Computed values

[r2SCAN ΔSCF on HSE06 geometries] m-HfO2(001) on a-SiO2, O atom (bonded to 1 H at 0.97 Å and 2 Hf at 2.12 to 2.15 Å; bonded to the added H; 0.6 Å into the monoclinic HfO2 from the interface) at an O vacancy with added 2 H (charge +2; 0.9 Å into the monoclinic HfO2 from the interface) in a stack (remark: atoms' shifts narrowly missed their lab check; one small model of the interface): O 1s XPS peak shift on the binding-energy scale, measured from the mean position inside the defect-free monoclinic-phase HfO2 = 2.41 eV
[scalar-relativistic r2SCAN] isolated neutral Cl–Kr atom pair, lowest electronic state found, spin-unrestricted: ⟨S²⟩ at 0.5 Å = 3.76, ⟨S²⟩ at 0.6 Å = 3.76, ⟨S²⟩ at 0.7 Å = 3.76, ⟨S²⟩ at 0.8 Å = 0.75, ⟨S²⟩ at 0.9 Å = 0.75, ⟨S²⟩ at 1 Å = 0.75
[CCSD(T)//ωB97X-D3(BJ)] gaseous B(O)H, name: hydridooxoboron (remark: not checked against measurements): vertical ionisation energy (VIE) = 13.65 eV, adiabatic IP = 13.25 eV
[B2GP-PLYP-D3(BJ)//ωB97X-D3(BJ)] the gas-phase dissociative ionization e⁻ + GaMe(OMe) → GaMe + OCH3⁺ (rearranged) + 2 e⁻ (remark: not checked against measurements): minimum energy thermochemically required for the reaction at 0 K = 9.55 eV
[RPBE//rev-vdW-DF2] Mo(PF3)3* dissociation to Mo(PF3)2* + PF3* on Si-terminated MoSi2(112) (tetragonal phase): activation energy (Ea) relative to the adsorbed reactant state = 0.76 eV
[transition-state theory with Eckart tunneling on ωB97M-V//ωB97X-D3(BJ)] gas-phase reaction Mo(cyclo[CH2CHCHCHCHCHCH])(CO)2 + Si(OH)(NH2)3 → MoH(cyclo[CH2CHCHCHCHCHCH])(OSi(NH2)3)(CO)2, second reactant: a molecular model of a silanol on nitride; surface modeled: silicon nitride (remark: not checked against measurements): base-10 logarithm of the high-pressure-limit probability of reaction per collision at 100 °C = -8.0, base-10 logarithm of the high-pressure-limit probability of reaction per collision at 200 °C = -7.8, base-10 logarithm of the high-pressure-limit probability of reaction per collision at 300 °C = -7.7, base-10 logarithm of the high-pressure-limit probability of reaction per collision at 400 °C = -7.7
[ωB97X-D3(BJ)] gaseous GaMe2(iPr)⁺, doublet, cation of: isopropyldimethylgallium: shortest distance from the central gallium atom to a ligand carbon atom = 1.926 Å, maximum Ga–C distance (central atom to ligand) = 2.297 Å, smallest C–Ga–C bond angle = 103 degrees, largest angle subtended at Ga by two C atoms = 153 degrees
[detailed balance with unit sticking on RPBE//rev-vdW-DF2] Rh(211) with adsorbed CH3CH2CHCH2 (remark: the same calculation in rev-vdW-DF2 missed its lab check on binding energies): log₁₀ of the desorption rate coefficient in s⁻¹ at 200 °C = 10.4, log₁₀ of the desorption rate coefficient in s⁻¹ at 300 °C = 11.7, log₁₀ of the desorption rate coefficient in s⁻¹ at 400 °C = 12.5
[LDA + Landauer transport] Mn substituting for Cu at the (211) twin boundary in θ-CuAl2, 2.71 solute atoms per nm² (remark: the same calculation in r2SCAN missed its lab check on pure metals' clean boundaries; may include another fault beside the boundary; what a magnetic solute adds depends strongly on the functional; the functionals differ on the solute's moment; may not be converged): specific resistance for spin-up electrons = 2.10 fΩ m², specific resistance for spin-down electrons = 2.30 fΩ m²
[ωB97M-V/SMD//B3LYP-D4] the second transition state in the aqueous cleavage of the Si-O bond of Si(CH3)(OH)2-OSiH3 (a cluster model of a low-k organosilicate) by HF2⁻, 3 further explicit waters, etchant at 1 mol/L, associative path; at this point: Si-O breaks and H transfer: Wiberg bond index of the Si–O bond to the leaving group = 0.38, IAO partial charge of the central Si = 1.82 e, IAO partial charge of the leaving oxygen atom = -0.93 e
[HSE06 ΔSCF on r2SCAN+rVV10 geometries] β-Si3N4(0001) slab terminated by 6.0 NH2 and 6.0 NH per square nanometer of surface, C atom (in C4H10AlO; bonded to 3 H and Al) of the adsorbed product of the step N-H* + AlMe2(OiPr) → N-AlMe(OiPr)* + CH4, coverage 0.67 per nm² (remark: its lab check passed, but had no case like this; the product may have lower forms): C 1s core-electron binding energy (CEBE) from the adsorbate-free substrate's vacuum level on a scale anchored to one measured line = 287.43 eV
[transition-state theory on HSE06-D3(BJ)//r2SCAN+rVV10] amorphous HfO2 with 6.7×10¹⁴ OH/cm², reaction O-[C3H9Si]* + HfCp2Me2 → O-Hf(C5H5)2Me* + [C3H9Si]Me (HfCp2Me2 = bis(cyclopentadienyl)dimethylhafnium) at a full inhibitor layer of (dimethylamino)trimethylsilane (bound by SiMe3(NMe2) + H* → SiC3H9* + C2H7N; 2.5 per nm²), less one molecule per cell,, 1.19 nm² cell, gas at 10 Pa (remark: not checked against measurements; a higher saddle may lie on the way; an unconfirmed saddle; one patch of a glass that a learned potential made; with estimated vibrations): log10 of the net rate per site in s⁻¹ at 150 °C, ignoring competing reactions = -30.0, log10 of the net rate per site in s⁻¹ at 250 °C, ignoring competing reactions = -24.4, log10 of the net rate per site in s⁻¹ at 350 °C, ignoring competing reactions = -20.9
[ωB97M-V/SMD//B3LYP-D4] the aqueous cleavage of the Si-N bond of SiH2(NH2)-NHSiH3 (a cluster model of hydrogen-rich nitride or polysilazane) by HF with H3O⁺, 3 further explicit waters, etchant at 1 mol/L, its parts already together, associative path (remark: this method missed its lab check): Gibbs free energy of the fourth intermediate (adduct) relative to the separated reactants at 25 °C = -84.1 kJ mol⁻¹, relative free energy of the product complex (PC) at 25 °C, with the sum of the isolated reactants set to zero = -113.8 kJ mol⁻¹
[r2SCAN ΔSCF on r2SCAN+rVV10 geometries] RuAl(110) (clean surface), surface Ru atom (bonded to 6 Al and 4 Ru, and to N of the adsorbate; 0.2 Å above the adsorbate-free surface's top heavy atom) beside intact adsorbed SiMe3(NMe2), coverage 1.00 per nm² (remark: its lab check passed, but had no case like this; its calibration, in a metal, may not carry over): ruthenium 3d5/2 electron binding energy below the Fermi level after calibration against a single experimental peak = 278.82 eV
[r2SCAN+rVV10] Ge(100)-(2×1), with one OH and one H on each dimer, and every OH on the same side of the row, band of the O-H stretch of OH bonded to Ge (4 modes per cell), 1.3 nm² cell: intensity-weighted mean harmonic frequency = 3758 cm^-1, anharmonic wavenumber estimated from a Morse potential = 3570 cm^-1, ω_harm (D in place of H) = 2736 cm^-1
[B2GP-PLYP-D3(BJ)//ωB97X-D3(BJ)] dissociative electron capture by gaseous Co(SiH3)(CO) to form the Co(CO)⁻ anion and neutral SiH3 (remark: not checked against measurements): minimum energy thermochemically required for the reaction at 0 K = 2.10 eV